DFT results

Cd3HgZn3S7 (R3m), neutral sulfur vacancy defect (Vac_S) (site 3 of 7), 42-atom cell, from the pure elements / r²SCAN / defect formation enthalpy ΔH_f 1.95 eV
Ca2Pt3PdSi4 (C222), neutral Pt vacancy (5-fold site), 30-atom cell, from the pure elements / PET-OMat-S (machine-learned potential) / defect formation enthalpy ΔH_f 2.97 eV
CaZnSbH (P3m1), neutral zinc vacancy defect (Vac_Zn), 36-atom cell, from the pure elements / PET-OMAD-S (machine-learned potential) / defect formation enthalpy ΔH_f 1.43 eV
AlNbCN (P3m1), neutral nitrogen-on-aluminum antisite defect (N_Al) (next to 4 C), 36-atom cell, from the pure elements / r2SCAN+SOC (remark: doubtful: it includes the strain energy of another functional's geometry) / defect formation enthalpy ΔH_f 5.73 eV
HfTiAl2 (P4/mmm), neutral Al-on-Ti antisite, 32-atom cell, from the pure elements / r2SCAN+SOC (remark: doubtful: it includes the strain energy of another functional's geometry) / defect formation enthalpy ΔH_f -0.02 eV
Gd2Ir2O7 (Fd-3m), neutral oxygen self-interstitial (O_i), 44-atom cell, from the pure elements / MACE-MPA-0 (machine-learned potential) / defect formation enthalpy ΔH_f 1.57 eV
Y2TaPt9 (P4/mmm), neutral tantalum-on-platinum antisite defect (Ta_Pt) (site 4 of 4), 24-atom cell, from the pure elements / MACE-MPA-0 (machine-learned potential) / defect formation enthalpy ΔH_f 1.06 eV
HPbSeBr (C2/m), neutral lead vacancy defect (Vac_Pb), 24-atom cell, from the pure elements / HSE06 (remark: doubtful: it includes the strain energy of another functional's geometry) / defect formation enthalpy ΔH_f 2.23 eV
Pb8S4Se3Te (P-1), neutral sulfur vacancy defect (Vac_S) (site 2 of 2), 32-atom cell, from the pure elements / GGA-PBEsol / defect formation enthalpy ΔH_f 2.12 eV
In3Ga5P7As (Pmm2), neutral indium-on-phosphorus antisite defect (In_P) (site 1 of 7), 32-atom cell, from the pure elements / MACE-MPA-0+D3(BJ) (machine-learned potential) / defect formation enthalpy ΔH_f 2.16 eV
BaMg4In8 (C2/m), neutral indium-on-magnesium antisite defect (In_Mg) (site 1 of 2), 26-atom cell, from the pure elements / HSE06 (remark: doubtful: it includes the strain energy of another functional's geometry) / defect formation enthalpy ΔH_f 0.33 eV
Hf4Zr2C3N3 (Pmm2), neutral hafnium vacancy defect (Vac_Hf) (site 3 of 4), 24-atom cell, from the pure elements / LDA (remark: doubtful: it includes the strain energy of another functional's geometry) / defect formation enthalpy ΔH_f 7.34 eV